Computed values

Compound & Symmetry & observed & Theory & Computed band gap Eg [eV] \\
\hline
Al5V5O20·H2O & P1 & - & DFT (r2SCAN) & 3.50 \\
CuAlTe2 & I-42d & band gap = 2.06 eV (approximate) & an optimally tuned hybrid with spin-orbit coupling & 2.20 \\
Ti2RuIr2Ge2 & R3m & - & DD-RSH-CAM with spin-orbit coupling & 0.92 \\
V16Cd8C11 & R-3m & - & DFT (r2SCAN) & 0.00 \\
boron monoselenide (BSe) & Cmc21 & - & r2SCAN+D4 & 2.63 \\
HgSb2F12 & R-3 & - & hybrid DFT (HSE06) & 5.16 \\
CsPaSb2 & P-3m1 & - & hybrid DFT (HSE06) & 1.45 \\
orthorhombic cobalt monophosphide & - & - & hybrid DFT (HSE06) & 0.00 \\
BaY2GeO3N2 & Fmmm & - & PBE0 & 4.14 \\
Bi2Ge2S7 & P1 & - & hybrid DFT (HSE06) & 2.63 \\
GdCuO2 & R-3m & - & hybrid DFT (HSE06) & 3.89 \\
CuInZrS3 & Pnma & - & DFT (r2SCAN) & 0.71 \\